Relaxed structures from a DFT study of Al substituting for Co at the coincidence interface of Si-terminated CoSi2(111) with bcc Ta(110)

They can include metastable forms and reference structures, such as a clean host or a free molecule. Learned potentials proposed many of the starting structures, and made any amorphous part.

A periodic cell (AlCo39Si80Ta64), relaxed in r2SCAN with the first 46 atoms held:
184
Lattice="-7.5171 6.51 0 -11.2757 -6.51 0 -0.9638 0.3663 21.6601" pbc="T T T"
Co -14.222 -3.535 0.444
Co -8.584 -0.28 0.444
Si -12.315 -4.67 0.644
Si -6.677 -1.415 0.644
Si -8.768 -4.629 0.677
Si -3.13 -1.374 0.677
Si -12.531 1.862 0.696
Si -6.893 5.117 0.696
Si -10.67 -1.389 0.8
Si -14.338 -1.29 0.833
Si -5.032 1.866 0.8
Si -8.7 1.965 0.833
Ta -9.664 -2.753 18.799
Ta -4.026 0.502 18.799
Ta -12.078 1.443 18.819
Ta -6.44 4.698 18.819
Ta -12.563 -4.245 18.931
Ta -6.924 -0.99 18.931
Ta -17.401 0.978 18.903
Ta -14.606 2.638 18.903
Ta -11.763 4.233 18.903
Ta -8.968 5.893 18.903
Ta -15.198 -3.142 18.991
Ta -12.2 -1.425 18.959
Ta -14.822 -0.315 18.952
Ta -9.559 0.113 18.991
Ta -6.562 1.83 18.959
Ta -9.183 2.94 18.952
Si -11.538 -5.493 20.914
Si -13.61 -2.161 20.919
Si -5.9 -2.238 20.914
Si -7.972 1.094 20.919
Si -15.421 1.192 20.938
Si -9.783 4.447 20.938
Si -9.727 -1.806 21.067
Si -11.273 0.977 21.098
Si -4.089 1.449 21.067
Si -5.635 4.232 21.098
Co -11.519 -3.186 21.329
Co -5.881 0.069 21.329
Co -7.893 -3.146 21.434
Co -13.409 0.112 21.387
Co -2.255 0.109 21.434
Co -7.771 3.367 21.387
Co -17.198 -0.037 21.517
Co -11.56 3.218 21.517
Si -10.683 -3.499 2.19
Si -6.951 -3.495 2.163
Si -16.324 -0.263 2.222
Si -12.576 -0.216 2.236
Si -5.037 -0.231 2.163
Si -1.308 -0.245 2.162
Si -10.701 3.001 2.207
Si -6.934 3.022 2.229
Si -14.574 -3.418 2.569
Si -8.954 -0.181 2.567
Co -8.828 -4.58 2.938
Co -12.628 -4.541 2.91
Co -6.971 -1.267 2.87
Co -3.2 -1.315 2.926
Co -12.607 1.96 2.983
Co -6.97 5.185 2.962
Co -10.792 -1.359 3.067
Co -14.454 -1.252 3.124
Co -5.123 1.906 3.068
Co -8.848 2.004 3.095
Si -10.718 -5.66 3.704
Si -8.829 -2.422 3.749
Si -5.11 -2.389 3.749
Si -3.212 0.838 3.809
Si -14.469 0.901 3.832
Si -10.774 0.881 3.849
Si -6.986 0.878 3.84
Si -8.834 4.147 3.818
Si -5.119 4.149 3.847
Si -12.619 -2.397 3.913
Si -3.224 -1.327 5.127
Si -8.799 -4.583 5.246
Si -6.978 -1.285 5.209
Si -12.639 -4.588 5.261
Si -12.629 1.966 5.307
Si -5.121 1.973 5.339
Si -6.978 5.172 5.278
Si -14.479 -1.283 5.407
Si -10.766 -1.316 5.352
Si -8.894 1.986 5.357
Co -10.711 -5.669 5.979
Co -8.787 -2.362 6.029
Co -5.09 -2.342 6.126
Co -7.054 0.888 6.133
Co -10.768 0.826 6.154
Co -3.239 0.808 6.209
Co -14.468 0.895 6.167
Co -5.109 4.136 6.156
Co -8.905 4.165 6.183
Co -12.625 -2.473 6.272
Si -10.621 -3.514 6.566
Si -5.245 -0.159 6.713
Si -1.212 -0.153 6.79
Si -10.774 2.909 6.842
Si -14.565 -3.467 6.94
Si -7.007 -3.463 6.879
Si -16.379 -0.171 6.883
Si -12.637 -0.232 6.947
Si -8.897 -0.226 6.891
Si -6.982 3.049 6.902
Al -3.199 -1.294 7.607
Si -10.861 -5.669 8.306
Si -8.908 -2.33 8.294
Si -5.336 -2.398 8.4
Si -10.764 0.893 8.438
Si -7.081 0.861 8.357
Si -14.544 0.977 8.439
Si -5.134 4.205 8.42
Si -12.915 -2.3 8.51
Si -3.197 1.063 8.478
Si -8.678 4.079 8.466
Co -11.007 -3.434 8.697
Co -16.491 -0.035 9.243
Co -10.793 3.345 9.224
Co -12.617 -0.169 9.323
Co -6.863 2.958 9.34
Co -7.106 -3.401 9.418
Co -1.556 -0.31 9.398
Co -8.909 -0.176 9.36
Co -14.718 -3.427 9.508
Si -9.249 -4.297 9.688
Si -10.768 -1.516 9.7
Si -5.191 1.364 9.791
Si -12.558 2.006 9.844
Si -8.97 2.104 9.834
Si -12.557 -4.476 9.882
Si -14.62 -1.069 9.872
Si -6.777 -1.063 9.92
Si -4.006 -0.87 9.902
Si -6.942 5.191 9.857
Ta -10.974 -3.449 11.777
Ta -8.324 -1.905 11.803
Ta -18.855 0.217 11.827
Ta -13.609 -2.345 11.856
Ta -16.267 -1.074 11.878
Ta -13.427 0.555 11.876
Ta -7.984 0.914 11.855
Ta -2.682 1.344 11.856
Ta -10.639 2.232 11.886
Ta -5.242 2.665 11.944
Ta -13.226 3.487 11.853
Ta -7.807 3.767 11.868
Ta -10.851 -0.556 11.962
Ta -5.381 -0.194 11.976
Ta -15.957 1.732 11.956
Ta -10.304 4.982 11.971
Ta -12.481 -4.303 14.187
Ta -15.06 -3.09 14.245
Ta -9.67 -2.677 14.199
Ta -12.265 -1.465 14.228
Ta -6.875 -1.063 14.247
Ta -14.846 -0.255 14.244
Ta -17.432 0.967 14.206
Ta -12.027 1.377 14.242
Ta -14.598 2.614 14.234
Ta -9.206 3.004 14.246
Ta -11.79 4.228 14.25
Ta -6.383 4.626 14.232
Ta -8.949 5.87 14.232
Ta -9.429 0.171 14.257
Ta -4.015 0.584 14.262
Ta -6.63 1.786 14.254
Ta -11.108 -3.499 16.521
Ta -8.267 -1.871 16.548
Ta -5.471 -0.246 16.544
Ta -18.828 0.171 16.529
Ta -13.451 0.554 16.549
Ta -16.023 1.792 16.536
Ta -13.199 3.424 16.542
Ta -7.804 3.809 16.547
Ta -10.372 5.053 16.55
Ta -13.674 -2.276 16.586
Ta -16.246 -1.052 16.559
Ta -10.863 -0.654 16.562
Ta -8.041 0.974 16.592
Ta -2.612 1.397 16.551
Ta -10.614 2.205 16.564
Ta -5.216 2.607 16.572

A periodic cell (Co40Si80Ta64), relaxed in r2SCAN with the first 46 atoms held:
184
Lattice="-7.5171 6.51 0 -11.2757 -6.51 0 -0.9638 0.3663 21.6601" pbc="T T T"
Co -14.222 -3.535 0.444
Co -8.584 -0.28 0.444
Si -12.315 -4.67 0.644
Si -6.677 -1.415 0.644
Si -8.768 -4.629 0.677
Si -3.13 -1.374 0.677
Si -12.531 1.862 0.696
Si -6.893 5.117 0.696
Si -10.67 -1.389 0.8
Si -14.338 -1.29 0.833
Si -5.032 1.866 0.8
Si -8.7 1.965 0.833
Ta -9.664 -2.753 18.799
Ta -4.026 0.502 18.799
Ta -12.078 1.443 18.819
Ta -6.44 4.698 18.819
Ta -12.563 -4.245 18.931
Ta -6.924 -0.99 18.931
Ta -17.401 0.978 18.903
Ta -14.606 2.638 18.903
Ta -11.763 4.233 18.903
Ta -8.968 5.893 18.903
Ta -15.198 -3.142 18.991
Ta -12.2 -1.425 18.959
Ta -14.822 -0.315 18.952
Ta -9.559 0.113 18.991
Ta -6.562 1.83 18.959
Ta -9.183 2.94 18.952
Si -11.538 -5.493 20.914
Si -13.61 -2.161 20.919
Si -5.9 -2.238 20.914
Si -7.972 1.094 20.919
Si -15.421 1.192 20.938
Si -9.783 4.447 20.938
Si -9.727 -1.806 21.067
Si -11.273 0.977 21.098
Si -4.089 1.449 21.067
Si -5.635 4.232 21.098
Co -11.519 -3.186 21.329
Co -5.881 0.069 21.329
Co -7.893 -3.146 21.434
Co -13.409 0.112 21.387
Co -2.255 0.109 21.434
Co -7.771 3.367 21.387
Co -17.198 -0.037 21.517
Co -11.56 3.218 21.517
Si -10.685 -3.493 2.192
Si -6.953 -3.493 2.167
Si -16.333 -0.262 2.226
Si -12.578 -0.212 2.238
Si -5.04 -0.229 2.176
Si -1.317 -0.242 2.169
Si -10.7 3.009 2.217
Si -6.939 3.027 2.227
Si -14.581 -3.419 2.57
Si -8.95 -0.172 2.57
Co -8.835 -4.58 2.943
Co -12.63 -4.531 2.897
Co -6.972 -1.268 2.872
Co -3.203 -1.311 2.943
Co -12.612 1.963 2.984
Co -6.98 5.186 2.969
Co -14.459 -1.251 3.123
Co -10.79 -1.349 3.069
Co -5.134 1.915 3.065
Co -8.841 2.01 3.103
Si -10.733 -5.658 3.717
Si -8.83 -2.419 3.749
Si -5.099 -2.384 3.76
Si -3.216 0.84 3.803
Si -14.474 0.903 3.832
Si -8.851 4.153 3.834
Si -5.127 4.156 3.848
Si -12.621 -2.39 3.907
Si -10.774 0.892 3.859
Si -6.984 0.876 3.851
Si -6.973 -1.282 5.22
Si -3.215 -1.306 5.199
Si -12.642 -4.583 5.257
Si -8.819 -4.589 5.252
Si -12.624 1.97 5.317
Si -5.129 1.977 5.339
Si -7 5.175 5.294
Si -14.489 -1.279 5.406
Si -10.765 -1.298 5.356
Si -8.891 1.99 5.374
Co -10.75 -5.679 5.997
Co -8.792 -2.361 6.025
Co -5.088 -2.341 6.114
Co -7.033 0.878 6.143
Co -5.12 4.14 6.149
Co -3.233 0.849 6.158
Co -14.48 0.899 6.162
Co -10.761 0.856 6.167
Co -8.916 4.168 6.199
Co -12.628 -2.453 6.253
Si -10.635 -3.51 6.561
Si -5.181 -0.169 6.706
Si -1.309 -0.179 6.85
Si -14.567 -3.46 6.935
Si -7.003 -3.455 6.883
Si -16.398 -0.171 6.881
Si -12.635 -0.217 6.943
Si -8.893 -0.218 6.896
Si -10.775 2.983 6.874
Si -6.996 3.053 6.923
Co -3.32 -1.244 7.658
Si -10.874 -5.681 8.3
Si -8.902 -2.332 8.291
Si -5.282 -2.44 8.37
Si -10.76 0.9 8.44
Si -7.065 0.855 8.356
Si -14.549 0.967 8.433
Si -3.18 1.025 8.412
Si -5.14 4.196 8.412
Si -12.905 -2.308 8.492
Si -8.774 4.107 8.453
Co -10.992 -3.44 8.697
Co -16.493 -0.047 9.245
Co -10.805 3.278 9.243
Co -12.613 -0.19 9.324
Co -6.864 2.944 9.339
Co -7.102 -3.411 9.399
Co -1.54 -0.302 9.381
Co -8.897 -0.18 9.365
Co -14.71 -3.434 9.484
Si -9.238 -4.312 9.674
Si -10.76 -1.518 9.687
Si -3.933 -0.892 9.83
Si -5.144 1.366 9.771
Si -12.577 1.98 9.833
Si -8.951 2.102 9.82
Si -6.952 5.171 9.834
Si -12.563 -4.476 9.855
Si -14.62 -1.086 9.861
Si -6.742 -1.093 9.881
Ta -10.965 -3.455 11.761
Ta -13.604 -2.354 11.846
Ta -8.299 -1.918 11.779
Ta -18.854 0.213 11.796
Ta -7.956 0.899 11.83
Ta -2.679 1.339 11.836
Ta -13.206 3.474 11.831
Ta -16.267 -1.079 11.865
Ta -5.346 -0.212 11.943
Ta -13.418 0.541 11.873
Ta -15.95 1.728 11.944
Ta -10.623 2.213 11.866
Ta -5.234 2.655 11.93
Ta -7.805 3.757 11.854
Ta -10.297 4.972 11.945
Ta -10.832 -0.573 11.955
Ta -12.477 -4.31 14.174
Ta -15.058 -3.095 14.235
Ta -9.66 -2.685 14.189
Ta -12.258 -1.472 14.221
Ta -6.86 -1.071 14.229
Ta -14.842 -0.26 14.237
Ta -9.414 0.163 14.245
Ta -4.012 0.575 14.246
Ta -17.428 0.961 14.194
Ta -12.016 1.368 14.236
Ta -6.622 1.779 14.238
Ta -14.59 2.607 14.226
Ta -9.2 2.997 14.237
Ta -11.782 4.218 14.235
Ta -6.381 4.62 14.222
Ta -8.944 5.865 14.217
Ta -11.106 -3.503 16.514
Ta -8.261 -1.875 16.541
Ta -5.466 -0.25 16.537
Ta -18.826 0.168 16.522
Ta -13.448 0.55 16.546
Ta -2.61 1.392 16.544
Ta -16.02 1.79 16.529
Ta -13.194 3.42 16.536
Ta -7.802 3.805 16.542
Ta -10.369 5.05 16.543
Ta -13.673 -2.28 16.581
Ta -16.244 -1.055 16.555
Ta -10.857 -0.658 16.556
Ta -8.036 0.971 16.585
Ta -10.609 2.203 16.558
Ta -5.213 2.603 16.565

A slab (AlCo39Si80Ta64), relaxed in r2SCAN with the first 46 atoms held:
184
Lattice="-7.5171 6.51 0 -11.2757 -6.51 0 0 0 32.52" pbc="T T F"
Ta -9.664 -2.753 13.342
Ta -4.026 0.502 13.342
Ta -9.884 -5.532 13.446
Ta -7.089 -3.872 13.446
Ta -4.246 -2.277 13.446
Ta -1.451 -0.617 13.446
Ta -12.078 1.443 13.362
Ta -6.44 4.698 13.362
Ta -12.563 -4.245 13.474
Ta -12.2 -1.425 13.501
Ta -6.924 -0.99 13.474
Ta -14.822 -0.315 13.495
Ta -9.559 0.113 13.534
Ta -6.562 1.83 13.501
Ta -9.183 2.94 13.495
Ta -3.922 3.368 13.534
Si -11.538 -5.493 15.456
Si -13.61 -2.161 15.462
Si -5.9 -2.238 15.456
Si -7.972 1.094 15.462
Si -15.421 1.192 15.481
Si -9.783 4.447 15.481
Si -9.727 -1.806 15.61
Si -11.273 0.977 15.641
Si -4.089 1.449 15.61
Si -5.635 4.232 15.641
Co -11.519 -3.186 15.871
Co -13.409 0.112 15.93
Co -5.881 0.069 15.871
Co -7.771 3.367 15.93
Co -7.893 -3.146 15.977
Co -2.255 0.109 15.977
Co -17.198 -0.037 16.06
Co -11.56 3.218 16.06
Co -9.548 0.086 16.647
Co -3.91 3.341 16.647
Si -13.279 -4.304 16.847
Si -7.641 -1.049 16.847
Si -9.732 -4.263 16.88
Si -4.094 -1.008 16.88
Si -13.495 2.228 16.899
Si -7.856 5.483 16.899
Si -11.634 -1.023 17.003
Si -15.302 -0.924 17.036
Si -5.996 2.232 17.003
Si -9.663 2.331 17.036
Ta -11.328 -6.341 6.5
Ta -8.504 -4.713 6.501
Ta -11.089 -3.485 6.503
Ta -5.691 -3.085 6.501
Ta -13.674 -2.271 6.511
Ta -8.273 -1.863 6.5
Ta -2.866 -1.458 6.501
Ta -16.259 -1.053 6.504
Ta -10.856 -0.642 6.51
Ta -5.451 -0.23 6.502
Ta -13.435 0.574 6.503
Ta -8.037 0.984 6.511
Ta -2.635 1.392 6.5
Ta -10.622 2.201 6.504
Ta -5.218 2.613 6.51
Ta -7.797 3.829 6.503
Ta -9.916 -5.527 8.751
Ta -12.503 -4.305 8.758
Ta -7.096 -3.9 8.753
Ta -15.084 -3.084 8.772
Ta -9.685 -2.675 8.755
Ta -4.278 -2.272 8.752
Ta -12.268 -1.459 8.771
Ta -6.865 -1.049 8.758
Ta -1.458 -0.645 8.753
Ta -14.851 -0.242 8.764
Ta -9.447 0.17 8.772
Ta -4.047 0.581 8.755
Ta -12.029 1.385 8.759
Ta -6.63 1.796 8.771
Ta -9.213 3.013 8.764
Ta -6.391 4.64 8.759
Ta -11.319 -6.339 11.082
Ta -8.505 -4.711 11.08
Ta -11.114 -3.496 11.081
Ta -5.68 -3.085 11.082
Ta -13.685 -2.274 11.136
Ta -8.262 -1.864 11.09
Ta -2.867 -1.456 11.081
Ta -16.25 -1.046 11.101
Ta -10.863 -0.647 11.106
Ta -5.477 -0.242 11.081
Ta -13.451 0.56 11.088
Ta -8.047 0.98 11.135
Ta -2.625 1.391 11.09
Ta -10.611 2.209 11.101
Ta -5.225 2.609 11.105
Ta -7.814 3.815 11.088
Si -11.636 -3.129 18.399
Si -7.904 -3.125 18.385
Si -17.291 0.11 18.43
Si -13.528 0.14 18.443
Si -5.982 0.123 18.397
Si -2.26 0.116 18.381
Si -11.641 3.365 18.428
Si -7.883 3.394 18.431
Si -9.871 0.179 18.779
Si -4.246 3.433 18.777
Co -13.566 -4.185 19.086
Co -9.793 -4.213 19.143
Co -7.915 -0.914 19.102
Co -4.137 -0.967 19.159
Co -13.556 2.316 19.162
Co -7.917 5.562 19.165
Co -11.719 -0.985 19.256
Co -15.421 -0.893 19.307
Co -6.083 2.265 19.253
Co -9.77 2.362 19.288
Si -11.684 -5.288 19.952
Si -9.781 -2.066 19.983
Si -13.556 -2.049 20.042
Si -6.039 -2.027 19.956
Si -4.15 1.185 19.997
Si -15.432 1.276 19.984
Si -11.71 1.251 20.027
Si -9.783 4.513 20.036
Si -7.915 1.222 20.087
Si -6.079 4.494 20.059
Si -13.556 -4.208 21.479
Si -9.798 -4.201 21.489
Si -4.138 -0.954 21.508
Si -7.911 -0.929 21.502
Si -13.558 2.316 21.512
Si -6.054 2.293 21.546
Si -7.923 5.567 21.496
Si -15.463 -0.963 21.601
Si -11.688 -0.953 21.561
Si -9.796 2.326 21.566
Co -11.685 -5.286 22.249
Co -6.038 -2.018 22.245
Co -13.567 -2.055 22.307
Co -9.785 -2.032 22.262
Co -15.441 1.229 22.269
Co -11.672 1.228 22.304
Co -4.156 1.225 22.283
Co -9.774 4.487 22.343
Co -6.077 4.455 22.349
Co -7.932 1.235 22.369
Si -11.669 -3.113 23.059
Si -7.915 -3.112 23.052
Si -13.565 0.133 23.059
Si -9.806 0.116 23.102
Si -6.036 0.131 23.084
Si -17.323 0.152 23.067
Si -2.282 0.157 23.077
Si -11.693 3.409 23.073
Si -7.929 3.389 23.147
Si -4.162 3.386 23.102
Si -11.678 -5.268 24.551
Si -13.561 -2.038 24.601
Si -9.797 -2.04 24.573
Si -6.044 -2.036 24.569
Si -15.434 1.215 24.574
Si -11.684 1.217 24.581
Si -7.941 1.187 24.63
Si -4.152 1.22 24.575
Si -9.827 4.5 24.613
Si -6.023 4.494 24.622
Co -11.677 -3.122 25.348
Co -7.915 -3.143 25.337
Co -13.543 0.147 25.342
Co -17.308 0.138 25.361
Co -9.797 0.116 25.404
Co -6.072 0.134 25.383
Co -2.29 0.137 25.372
Co -11.676 3.412 25.373
Co -4.172 3.404 25.399
Si -13.553 -4.199 26.021
Si -9.802 -4.197 26.007
Si -11.689 -0.959 26.015
Si -7.924 -1.015 26.014
Si -15.396 -0.92 25.996
Si -4.201 -0.921 25.997
Si -13.557 2.306 26.007
Al -7.92 3.392 26.13
Si -10.036 2.167 26.203
Si -5.803 2.159 26.217
Si -7.915 5.837 26.186

A slab (AlCo39Si80Ta64), relaxed in r2SCAN with the first 46 atoms held:
184
Lattice="-7.5171 6.51 0 -11.2757 -6.51 0 0 0 32.52" pbc="T T F"
Ta -9.664 -2.753 13.342
Ta -4.026 0.502 13.342
Ta -9.884 -5.532 13.446
Ta -7.089 -3.872 13.446
Ta -4.246 -2.277 13.446
Ta -1.451 -0.617 13.446
Ta -12.078 1.443 13.362
Ta -6.44 4.698 13.362
Ta -12.563 -4.245 13.474
Ta -12.2 -1.425 13.501
Ta -6.924 -0.99 13.474
Ta -14.822 -0.315 13.495
Ta -9.559 0.113 13.534
Ta -6.562 1.83 13.501
Ta -9.183 2.94 13.495
Ta -3.922 3.368 13.534
Si -11.538 -5.493 15.456
Si -13.61 -2.161 15.462
Si -5.9 -2.238 15.456
Si -7.972 1.094 15.462
Si -15.421 1.192 15.481
Si -9.783 4.447 15.481
Si -9.727 -1.806 15.61
Si -11.273 0.977 15.641
Si -4.089 1.449 15.61
Si -5.635 4.232 15.641
Co -11.519 -3.186 15.871
Co -13.409 0.112 15.93
Co -5.881 0.069 15.871
Co -7.771 3.367 15.93
Co -7.893 -3.146 15.977
Co -2.255 0.109 15.977
Co -17.198 -0.037 16.06
Co -11.56 3.218 16.06
Co -9.548 0.086 16.647
Co -3.91 3.341 16.647
Si -13.279 -4.304 16.847
Si -7.641 -1.049 16.847
Si -9.732 -4.263 16.88
Si -4.094 -1.008 16.88
Si -13.495 2.228 16.899
Si -7.856 5.483 16.899
Si -11.634 -1.023 17.003
Si -15.302 -0.924 17.036
Si -5.996 2.232 17.003
Si -9.663 2.331 17.036
Ta -11.328 -6.341 6.501
Ta -8.504 -4.713 6.501
Ta -11.089 -3.485 6.503
Ta -5.69 -3.085 6.501
Ta -13.674 -2.271 6.511
Ta -8.273 -1.862 6.5
Ta -2.866 -1.458 6.501
Ta -16.259 -1.053 6.504
Ta -10.856 -0.642 6.51
Ta -5.451 -0.23 6.502
Ta -13.435 0.574 6.503
Ta -8.036 0.985 6.511
Ta -2.635 1.392 6.5
Ta -10.621 2.201 6.504
Ta -5.218 2.613 6.51
Ta -7.797 3.829 6.503
Ta -9.916 -5.527 8.752
Ta -12.503 -4.304 8.758
Ta -7.096 -3.9 8.752
Ta -15.084 -3.084 8.773
Ta -9.684 -2.675 8.755
Ta -4.278 -2.272 8.751
Ta -12.268 -1.459 8.771
Ta -6.865 -1.049 8.758
Ta -1.458 -0.645 8.753
Ta -14.851 -0.242 8.763
Ta -9.447 0.171 8.772
Ta -4.046 0.58 8.755
Ta -12.029 1.385 8.759
Ta -6.63 1.796 8.771
Ta -9.213 3.013 8.764
Ta -6.391 4.64 8.759
Ta -11.319 -6.339 11.082
Ta -8.505 -4.711 11.08
Ta -11.115 -3.497 11.081
Ta -5.681 -3.085 11.081
Ta -13.685 -2.274 11.136
Ta -8.262 -1.865 11.09
Ta -2.867 -1.456 11.08
Ta -16.25 -1.046 11.1
Ta -10.862 -0.647 11.105
Ta -5.476 -0.241 11.081
Ta -13.451 0.56 11.088
Ta -8.047 0.98 11.135
Ta -2.625 1.391 11.09
Ta -10.612 2.209 11.101
Ta -5.225 2.609 11.105
Ta -7.814 3.815 11.088
Si -11.641 -3.127 18.399
Si -7.915 -3.129 18.384
Si -17.295 0.113 18.428
Si -13.53 0.146 18.441
Si -5.991 0.127 18.396
Si -2.268 0.122 18.374
Si -11.651 3.376 18.427
Si -7.888 3.399 18.444
Si -9.881 0.195 18.777
Si -4.245 3.438 18.779
Co -13.57 -4.179 19.087
Co -4.15 -0.955 19.148
Co -7.929 -0.916 19.082
Co -9.804 -4.216 19.155
Co -13.564 2.322 19.163
Co -7.925 5.571 19.164
Co -11.725 -0.98 19.254
Co -15.419 -0.888 19.293
Co -6.08 2.266 19.267
Co -9.781 2.381 19.305
Si -11.693 -5.284 19.977
Si -9.789 -2.059 19.978
Si -13.561 -2.039 20.05
Si -6.049 -2.018 19.953
Si -4.149 1.191 20.014
Si -15.438 1.273 19.992
Si -11.719 1.256 20.025
Si -9.793 4.532 20.041
Si -6.082 4.508 20.037
Si -7.926 1.22 20.055
Si -13.559 -4.198 21.466
Si -9.823 -4.205 21.5
Si -7.922 -0.936 21.48
Si -4.162 -0.933 21.476
Si -13.57 2.329 21.511
Si -7.934 5.578 21.497
Si -15.45 -0.936 21.584
Si -11.699 -0.946 21.559
Si -6.044 2.3 21.576
Si -9.809 2.354 21.6
Co -6.039 -2 22.248
Co -11.712 -5.279 22.288
Co -13.575 -2.053 22.319
Co -9.796 -2.028 22.254
Co -15.45 1.247 22.279
Co -11.697 1.233 22.297
Co -7.936 1.22 22.32
Co -4.133 1.223 22.316
Co -9.812 4.541 22.345
Co -6.069 4.485 22.313
Si -7.926 -3.096 23.049
Si -11.671 -3.1 23.075
Si -13.575 0.148 23.066
Si -9.818 0.135 23.082
Si -17.328 0.161 23.072
Si -6.051 0.156 23.082
Si -2.284 0.164 23.14
Si -11.699 3.403 23.076
Si -7.94 3.394 23.099
Si -4.183 3.402 23.097
Si -6.053 -2.02 24.549
Si -11.664 -5.256 24.58
Si -13.574 -2.01 24.589
Si -9.805 -2.03 24.564
Si -15.447 1.241 24.583
Si -11.693 1.226 24.597
Si -7.943 1.224 24.614
Si -4.2 1.254 24.598
Si -9.826 4.466 24.612
Si -6.051 4.487 24.593
Co -7.905 -3.09 25.333
Co -11.676 -3.12 25.374
Co -13.577 0.147 25.352
Co -9.82 0.116 25.372
Co -17.335 0.172 25.369
Co -6.044 0.164 25.381
Co -11.681 3.395 25.374
Co -7.975 3.409 25.396
Co -4.196 3.396 25.394
Si -9.758 -4.157 25.992
Si -15.452 -0.929 26.011
Si -11.701 -0.943 26.019
Si -7.931 -0.94 26.025
Si -13.573 2.318 26.005
Si -9.824 2.254 26.015
Si -6.103 2.341 26.009
Al -2.295 0.161 26.108
Si -13.57 -3.911 26.206
Si -4.407 -1.079 26.198
Si -7.698 5.447 26.202
